{"compound": "otherwise clean Si(001)-(2×1) surface", "system": "reaction BH* → B* + H* (decomposition of an adsorbed fragment; the group's H moves to a surface Si atom that is bonded to its site) bridging neighbouring atoms of two dimers in one row (Si and Si), in-plane supercell area 2.36 nm²", "method": "r²SCAN+rVV10", "remark": "a state with two lone dangling bonds may have a lower, spin-polarized form; its electronic state is in doubt; the surface rearranged as it relaxed", "ZPE correction to the reaction energy [eV]": -0.03}
{"compound": "SiMe3(NHSiMe3) adsorbed on bare anatase TiO2(101)", "system": "molecular adsorbate, areal density 0.52 nm⁻²", "method": "rev-vdW-DF2//r²SCAN+rVV10", "remark": "not checked against measurements", "ΔE_ads (negative means binding) [eV]": -0.83}
{"compound": "the gas-phase protolysis TaBr5 + N2H4 → Ta(NH2NH)Br4 + HBr", "method": "PW6B95-D3(BJ)//ωB97X-D3(BJ)", "remark": "the same calculation in ωB97M-V missed its lab check on activation energies", "H(TS) − ΣH(isolated starting reactants) at 298 K for step 2 of 2 on the singlet path [kJ/mol]": -40.8}
{"compound": "TiSi2", "space_group": "Fddd", "system": "free-standing 0.41 nm thick (010) film, with a the shortest axis and c the longest, 6 atomic layers, both faces Si-terminated and cut 0.72 Å above the next Ti layer, 300 K, current along [100]", "method": "r²SCAN", "remark": "not checked against measurements; partly reconstructed from the ideal cut; very sensitive to the Fermi level", "ballistic conductance per width G/W at -0.2 eV relative to the Fermi level [G₀/nm]": 1.47, "ballistic conductance per width G/W at -0.1 eV relative to the Fermi level [G₀/nm]": 1.23, "ballistic conductance per width G/W at +0.1 eV relative to the Fermi level [G₀/nm]": 2.08, "ballistic conductance per width G/W at +0.2 eV relative to the Fermi level [G₀/nm]": 2.91}